{"compound": "orthorhombic ordered Si0.5Ge0.5C", "space_group": "No. 40", "method": "AM05", "remark": "doubtful: it includes the strain energy of another functional's geometry", "alloy formation enthalpy from the Ama2 parent compounds SiC and GeC [meV per atom]": 29.82}